DFT (PBEsol) gives antipolar orthorhombic Pbca ZrO2 with 3.12% uncompensated O vacancies on the O sites (clamping: polar-phase (111) plane at -2% biaxial strain, orientation: lowest in energy for this phase, cell: Zr32O62) (remark: not checked against measurements) a shortest edge length of the pseudo-cubic unit cell of 4.994 Å, a second-longest pseudocubic lattice parameter of 5.014 Å and a longest pseudocubic lattice parameter of 5.209 Å.
G0W0@ωB97X-D3(BJ)//ωB97X-D3(BJ) gives gaseous SiClI2 (name: chlorodiiodosilyl radical) (remark: not checked against measurements) an electron binding energy of occupied level 13, numbered downward from the highest with degenerate levels taken together of 16.4 eV, an electron binding energy of occupied level 14, numbered downward from the highest with degenerate levels taken together of 16.9 eV, an electron binding energy of occupied level 15, numbered downward from the highest with degenerate levels taken together of 21.5 eV, an electron binding energy of occupied level 16, numbered downward from the highest with degenerate levels taken together of 22.1 eV and an electron binding energy of occupied level 17, numbered downward from the highest with degenerate levels taken together of 25.8 eV.
DFT (r2SCAN) gives GaN [F-43m] (in tension along [100], other stresses relaxed) (remark: past the first instability in r2SCAN) a bond distance r_Ga–N (bond with the largest elongation, ε_tensile = 35%) of 2.140 Å, a bond distance r_Ga–N (bond with the largest elongation, ε_tensile = 37.5%) of 2.161 Å, a bond distance r_Ga–N (bond with the largest elongation, ε_tensile = 40%) of 2.182 Å, a bond distance r_Ga–N (bond with the largest elongation, ε_tensile = 42.5%) of 2.203 Å, a bond distance r_Ga–N (bond with the largest elongation, ε_tensile = 45%) of 2.224 Å and a bond distance r_Ga–N (bond with the largest elongation, ε_tensile = 47.5%) of 2.242 Å.
rev-vdW-DF2 gives the Langmuir–Hinshelwood step Ni(tmeda)(C2H5)Cl* + H* → Ni(tmeda)Cl* + C2H6* on Ni(111) (tmeda: tetramethylethylenediamine) (remark: this method puts whole depositions too far uphill) a reaction energy with each species adsorbed separately of -0.80 eV.
RPBE//r²SCAN+rVV10 gives a rearranged form of hydroxylated hexagonal La2O3(0001), with OH, after replacing 7.5 OH per nm² by Br (1.20 nm² cell) (remark: a rebuilt layer, which a real surface needn't reach) a change in vacuum level on surface modification, aligned to the potential in the slab interior of 1.98 eV.
r²SCAN molecular dynamics gives a recoil event initiated on the oxygen sublattice of Si2N2O (sinoite structure with c < b < a, coordination 2 Si, 200-atom supercell at 0 K, recoil ≈3° away from [001], 79° from the nearest bond vector, path missing the O atom 4.8 Å ahead by 0.2 Å, one trajectory with a 17.2 eV recoil) (remark: may be off, as a trajectory didn't conserve energy well) a ΔE_pot at 28 fs (relative to the pristine crystal) of 11.94 eV, a ΔE_pot at 41.03 fs (relative to the pristine crystal) of 13.55 eV, a ΔE_pot at 63.31 fs (relative to the pristine crystal) of 12.38 eV, a ΔE_pot at 93.11 fs (relative to the pristine crystal) of 13.19 eV, a ΔE_pot at 140.43 fs (relative to the pristine crystal) of 12.03 eV and a ΔE_pot at 210.65 fs (relative to the pristine crystal) of 12.05 eV.
LAK with a full core hole on r²SCAN geometries predicts that an O atom (neighbours In at 2.15 Å (which has 5 O), In at 2.19 Å (5 O), In at 2.23 Å (5 O), In at 2.62 Å (5 O); 1.94 Å from the defect) at an O vacancy (charge 0; the missing O was bonded to 4 In; nearest metals In at 2.0 Å, In at 2.1 Å, In at 2.3 Å, In at 2.4 Å and In at 3.5 Å) in amorphous In-Zn oxide (In:Zn = 5:1) (remark: such values missed their lab check; a learned potential made the glass; it may ionize in a larger cell) has a shift in the O K-edge absorption threshold with respect to the same atom without the defect of -0.28 eV and an E_centroid(with defect) − E_centroid(without defect) for the same atom's O K-edge absorption of -0.50 eV.
optB88-vdW//rev-vdW-DF2 gives the reaction Ru(PF3)2* → Ru(PF3)* + PF3* on Ru/Si-terminated CsCl-type RuSi(110) precovered with 14.4 Si per nm² (slab area 0.97 × 10⁻¹⁴ cm² per cell) (remark: the same calculation in rev-vdW-DF2 missed its lab check on clean surfaces' barriers; the barrier may be too high, as the path starts above the reactants' lowest state; the surface itself rearranges; the clean surface was searched harder than the layer; it binds differently on the clean surface; the clean surface's value is doubtful) a TS energy shift, covered minus clean surface, gas-referenced of -0.66 eV.
RPBE on r²SCAN geometries gives Cd migration by the vacancy mechanism in RuAl [Pm-3m] (on Al's site, paired with a vacancy of Al) (remark: not checked against measurements; a structure wasn't relaxed in its final electronic state; the vacancy wasn't relaxed in its final electronic state; in the lowest pair an atom of Ru has filled the Al vacancy and left its own site empty) a vacancy–solute binding energy, positive for attraction of 0.56 eV.
PBEsol on r²SCAN+rVV10 geometries gives a free-standing ZrO2 slab (parent phase: monoclinic P21/c, orientation: (111), cation layers: 6) (clean surfaces, 1 substitutional Si for Zr in a 49 Å² lateral cell, dopants in the outermost cation layer) (remark: not checked against measurements) a dissolution energy of SiO2 (α-cristobalite) with formation of monoclinic ZrO2 of 0.400 eV per Si and an E_vac offset change vs. undoped film (dopant-side face − far face) of 0.31 eV.
r²SCAN-D4//ωB97X-D3(BJ) gives the gas-phase dissociation CrCp(NH2) → CrCp + NH2 (remark: not checked against measurements) a bond dissociation energy D_0 of 3.73 eV.
DFT (r2SCAN) predicts that P(Se) in cubic ZnSe (most favourable atomic arrangement for each defect charge) (remark: not checked against measurements) has a trace of the relaxation volume tensor for q = +1, E_F at the VBM of 15.1 Å^3, a defect relaxation volume in charge state +1 at E_F = E_CBM of 25.6 Å^3, a minimum dE_f/dε over defect orientations for biaxial tensile strain in the (001) plane, q = +1, E_F at the VBM of -92 meV/%, a largest (most positive) strain derivative of the formation energy among defect orientations, (001) biaxial tension, charge state +1, Fermi level at the valence band maximum of 32 meV/%, a strain derivative of the defect formation energy for uniaxial stress along [110] (tensile strain positive), charge state +1, E_F at the VBM, minimum over defect orientations of -53 meV/% and an upper limit over orientations of the formation energy vs. tensile strain slope, uniaxial stress along [110], charge +1, Fermi energy at the valence band edge of 44 meV/%.
DFT (r2SCAN) gives an O atom (bonded to 1 In and 3 Zn; 3.03 Å from the defect) at an O vacancy (charge 0; the missing O was bonded to 2 In and 2 Zn; nearest metals In at 1.2 Å, Zn at 2.0 Å, In at 2.5 Å, Zn at 2.7 Å and Zn at 3.6 Å) in indium zinc oxide (amorphous, 1 In per 5 Zn) (remark: not checked against measurements; a learned potential made the glass; with the core hole its sign may differ) an O 1s BE shift (initial state only) vs. mean O BE of the defect-free film of 0.07 eV and an initial-state O 1s core-level shift (CLS) from the same atom's binding energy in the pristine structure of 0.28 eV.
LAK on r²SCAN geometries gives an In atom (bonded to 6 O; 3.71 Å from the defect) at interstitial H (charge -1; as H on metal; nearest metals In at 1.9 Å, In at 1.9 Å, Ga at 2.3 Å, In at 3.2 Å and Ga at 3.3 Å) in indium gallium oxide (amorphous, 2 In per 1 Ga) (remark: such values missed their lab check, which had only other elements; a learned potential made the glass; usually not the lowest form at this charge) a C_Q (e²qQ/h) of ¹¹⁵In of -74 MHz.
binary-encounter-Bethe (BEB) theory on G0W0 levels//ωB97X-D3(BJ) gives gaseous Zn(OH)(iPr-amd) (name: (N,N'-diisopropylacetamidinato)(hydroxo)zinc) (remark: this method missed its lab check) a maximum of the total ionization cross section σ_ion(E) for electron collisions of 31.0 Å².
DFT (r2SCAN) predicts that a Zn atom (bonded to 5 O; 3.39 Å from the defect) at an O vacancy holding one H (charge -1; as H on metal; the missing O was bonded to 1 In and 3 Zn; nearest metals Zn at 1.9 Å, Zn at 2.0 Å, Zn at 2.1 Å, In at 2.2 Å and Zn at 3.1 Å) in indium zinc oxide (amorphous, 1 In per 3 Zn) (remark: not checked against measurements; a learned potential made the glass; it may ionize in a larger cell; metals trap two of the electrons, and in HSE06 such forms are almost never as stable as charge +1; without the cell's charged background, about 0.2 eV higher per unit of positive charge; with the core hole its sign may differ) has a Zn 1s BE shift (initial state only) vs. mean Zn BE of the defect-free film of -0.26 eV and an initial-state Zn 1s core-level shift (CLS) from the same atom's binding energy in the pristine structure of 0.04 eV.
PBE0-D3(BJ)//ωB97X-D3(BJ) predicts that the gas-phase dissociative electron attachment e⁻ + MnEt(CO)5 → Mn(CO)5⁻ + C2H5 (remark: not checked against measurements; the double hybrid and the other functionals disagree) has a thermochemical threshold at 0 K of -0.90 eV.
ωB97X-D3(BJ) gives the gas-phase ligand exchange NbCp(CO)4 + Al(CH3)3 → Nb(CH3)(CO)4 + Al(CH3)2Cp a Nb–C interatomic distance for the bond that reacts in the first reactant of 2.38 Å, a Mayer bond order of the first reactant's reacting niobium–carbon bond of 1.92, a first reactant's Hirshfeld charge on niobium of 0.33 e, a r(Al-C) for the reacting bond of reactant 2 of 1.96 Å, a second-reactant Mayer bond order for the Al–C bond that undergoes reaction of 1.05 and a Hirshfeld charge on Al in the second reactant of 0.59 e.
ωB97M-V/SMD//B3LYP-D4 gives hydrolysis of the Zn–Se bond in the ZnSe cluster model Zn(OH)(H2O)2-SeH by H2O in aqueous solution (hydrolyzed in pure water, 3 more waters included explicitly) (remark: this method missed its lab check; the change with temperature is unreliable; the metal has fewer neighbors than in many solids, so may react far more easily than its film; the metal may hold too few waters; ωB97M-V's barriers on metals are below measured ones) a Gibbs free energy of activation ΔG‡ at 80 °C for the greatest climb from the reactants or any previously reached minimum of 52.9 kJ/mol, a log10 of the per-bond transition state theory rate in s⁻¹ at 80 °C in pure H2O of 5.0, a Gibbs free energy of activation ΔG‡ at 160 °C for the greatest climb from the reactants or any previously reached minimum of 68.1 kJ/mol and a log10 of the per-bond transition state theory rate in s⁻¹ at 160 °C in pure H2O of 4.7.
RPBE//r²SCAN+rVV10 predicts that the ligand transfer Cl* + Hhfac → hfac* + HCl, which hands hfac to a top La atom (originally bonded to 8 Cl) on (10-10)-oriented LaCl3 surface (periodic surface cell, 1.96 nm² in area) (remark: r2SCAN+rVV10 missed its lab check on barriers) has an activation barrier relative to the adsorbed state of 0.44 eV, a transition-state energy relative to the separated reactants of 0.70 eV, a reverse barrier from the adsorbed products of 0.29 eV and an overall activation energy with desorption included, taken as the largest climb from any state to a later one of 0.70 eV.
DFT (r2SCAN) gives antimony segregated at the Mo(110)∥TiN(001) coincidence interface (Γ = 1/0.84 atoms/nm², 12:10 interface supercell, twisted by 26.2°, TiN lattice strained -1.9% and -4.1%) (remark: this method missed its lab check; an idealized interface, with no sites tried inside the TiN; the fracture surfaces are metastable) a solute-induced change in the work of separation per solute atom in the Rice-Wang model, solute on the TiN side after fracture (negative = embrittling) of 0.45 eV and a segregation-induced change in W_sep per unit area (solute staying on the TiN fracture surface) of 0.09 J m⁻².
HSE06 on r²SCAN geometries predicts that an O atom (bonded to 2 Ga and 1 Zn; 3.53 Å from the defect) at interstitial H (charge +1; as a hydroxyl; nearest metals Zn at 2.3 Å, Ga at 2.4 Å, Zn at 2.5 Å, Ga at 2.7 Å and Ga at 3.2 Å) in gallium zinc oxide (amorphous, 2 Ga per 1 Zn) (remark: such values missed their lab check; a learned potential made the glass; includes a lasting rearrangement of the glass) has a ¹⁷O C_Q of 4.39 MHz.
r²SCAN+rVV10 predicts that polar orthorhombic (Pca21) Hf0.5Zr0.5O2 with Ba on 6.25% of the cation sites and compensating vacancies on 3.12% of the O sites ((001) film at +2% biaxial strain, one quasi-random Hf15Zr15Ba2O62 cell, uniform polarization reversal with oxygen crossing the cation planes, through Pbcm) has an average displacement of the anions with respect to the cations of 0.693 Å and a path-averaged dynamical charge of the anion of -2.10 e.
dielectric-dependent range-separated hybrid r²SCAN predicts that freestanding monolayer 2H-MoTe2 with NH2 at the Te site (remark: the defect holds the carrier little better than the perfect sheet does; the same atoms are lower as another defect; such values missed their lab check) has a trap level E_t − E_v (2−/−) of 2.13 eV, a trap depth E_c − E_t (2−/−) of -0.23 eV and a defect level ε(-1/-2) with respect to the vacuum level of -3.27 eV.